{"formula": "orthorhombic MgCdS2(010)", "sg": "Pmc21", "case": "14.1 Å slab", "xc": "r2SCAN", "surface energy σ [J/m2]": 0.5}
{"formula": "monoclinic CoNi4Cu3", "sg": "P2/m", "case": "neutral vacancy on the copper sublattice (next to 2 Co, 3 Cu and 7 Ni), relative to the pure elements, supercell of 32 atoms", "xc": "PBEsol", "formation energy E_f [eV]": 1.6}